HSE run on interstitial O2 in amorphous In-Zn-O (In:Zn = 1:2), at a site beside a void where it rests at charge 0 as a triplet O2 molecule, with O bonded to Zn at 2.25 Å, Zn at 2.41 Å, and O bonded to no metal, Fermi level at the conduction band minimum, against O2 gas (remark: a learned potential made the glass; not checked against measurements, and a related check on crystals missed; without dispersion; one site in one model; includes a lasting rearrangement of the glass) finished: formation energy (charge -1) = 0.88 eV
r²SCAN run on HfO2/Ge(001) interface with a nearby oxygen vacancy, 1.1 Å into the amorphous HfO2 from interface 2, the lower (001) face of Ge against HfO2, at a site bonded to 1 Ge + 1 Hf, Fermi level at the VBM of Ge, against O2 molecules (remark: one site in one model; includes a wider rearrangement of the stack; a nearby site is lower; a lower state of another sort isn't counted; not converged with the cell's size; not checked against measurements) finished: formation energy (charge 0) = 3.13 eV